[LDA (VWN)] L12 MnNi3 (Pm-3m), Co-for-Mn substitution, 1 in 8 (remark: doubtful: the average over energy may be far from the value at the Fermi level itself, and can even change the other way): electronic density of states near the Fermi level (within about 0.4 eV) = 1.185 states/eV per atom, spin polarization near the Fermi level = -4.87 %